Ag$_2$RbAsO$_4$ (I-42m, no. 121) by r2SCAN => magnitude of e²qQ/h at the O site 7.31 MHz, frequency of the uppermost O NQR line 2.08 MHz
KCe2CuS5 (I4/mcm, #140) by r2SCAN => cell volume per atom 22 Å3/atom
InMg$_2$Sb$_2$ (P-3m1, no. 164) by r2SCAN+rVV10 => abs. cross section per particle volume (small sphere in water, 400–700 nm) 8.6 μm²/μm³, abs. cross section per particle volume (small sphere in water, 700–1350 nm) 5.6 μm²/μm³
C$_{12}$H$_{20}$ClN$_5$ (P-1, no. 2) by HSE06 => computed minimum vertical gap between the valence and conduction bands 4.93 eV, computed band gap in the presence of spin-orbit coupling 4.93 eV
C2H20CuLi2N6O22P6 (P-1) by r2SCAN+rVV10 => K$_0$ 34 GPa
Ag$_3$PdCa$_4$ (P4/mmm, no. 123) by r2SCAN => average atomic basin volume of calcium from Bader analysis 14.7 Å^3, average atomic basin volume of palladium from Bader analysis 32.1 Å^3, average atomic basin volume of silver from Bader analysis 34.0 Å^3
Ag$_2$Na$_3$HP$_4$O$_{14}$ (P-1, no. 2) by r2SCAN => 2p-projected electron count per O site in the occupied bands 5.0, VBM-referenced center of mass of the occupied O 2p partial DOS -3.32 eV
PbK$_4$Cl$_6$ (R-3c, no. 167) by r2SCAN+rVV10 => closest Pb–Cl contact distance 2.85 angstrom, closest K–Cl contact distance 3.12 angstrom
Pm$_2$PrK$_3$O$_6$ (C2/m, no. 12) by r2SCAN shifted to the HSE06 gap (remark: 4f levels left out) => optical absorption edge at 1 μm⁻¹ (direct transitions only) 5.25 eV, computed blueshift of the absorption onset from the bandgap 0.09 eV, optical absorption edge at 10 μm⁻¹ (direct transitions only) 5.48 eV, direct contribution to the absorption coefficient at 589 nm 0.00 per μm, ideal solar cell efficiency for a 0.5 μm thick absorber with direct absorption only 0.0 %
RhRuV$_6$ (Cmmm, no. 65) by r2SCAN => worst-axis ρ$_{0λ}$ 10.5 ×10⁻¹⁶ Ω m²
RbNa4Br5 (C2/m) by r2SCAN+rVV10 => cell volume per atom 28 Å3/atom
GaCoRh$_2$ (Fm-3m, no. 225) by r2SCAN => volumetric mass density 10.6 g/cm^3
BiLa$_4$As$_2$P (P2/m, no. 10) by r2SCAN+rVV10 => imaginary part of the interband dielectric function at 0.5 eV 8.7, imaginary part of the interband dielectric function at 0.75 eV 11, imaginary part of the interband dielectric function at 1 eV 10, imaginary part of the interband dielectric function at 1.25 eV 9.6, imaginary part of the interband dielectric function at 1.5 eV 9.7, imaginary part of the interband dielectric function at 2 eV 8.2
santarosaite (copper metaborate) by r2SCAN => valence-band effective DOS at 300 K 1.1e+20 cm^-3, energy offset ΔE to the next same-spin valence band 0.09 eV, energy spacing ΔE between the α- and β-spin valence-band tops 0.34 eV
InPd$_4$La$_2$Ge$_3$ (P-4m2, no. 115) by r2SCAN => 5d-projected electron count per La site in the occupied bands 2.0, band center ε_5d − E$_F$ of occupied La states -2.40 eV, 4f-projected electron count per La site in the occupied bands 0.2, band center ε_4f − E$_F$ of occupied La states -1.95 eV, 4d-projected electron count per Pd site in the occupied bands 9.2, band center ε_4d − E$_F$ of occupied Pd states -3.49 eV
SbPO$_2$Cl$_6$ (P2$_1$/c, no. 14) by r2SCAN+rVV10 => 2p-projected electron count per O site in the occupied bands 5.0, VBM-referenced center of mass of the occupied O 2p partial DOS -3.61 eV, 3p-projected electron count per Cl site in the occupied bands 5.3, VBM-referenced center of mass of the occupied Cl 3p partial DOS -1.56 eV